DFT results

| compound | case | theory | remark | quadrupole coupling C_Q of ¹⁷O [MHz] |
|---|---|---|---|---|
| amorphous Ga-Zn oxide (Ga:Zn = 1:5) | O atom (bonded to 4 Zn; to 5 Zn without the defect; 3.42 Å from the defect) at an O vacancy (charge 0; the missing O was bonded to 1 Ga and 2 Zn; nearest metals Ga at 1.6 Å, Zn at 1.6 Å, Zn at 1.7 Å, Zn at 3.2 Å and Ga at 3.3 Å) | LAK on r2SCAN geometries | such values missed their lab check; a learned potential made the glass | -1.80 |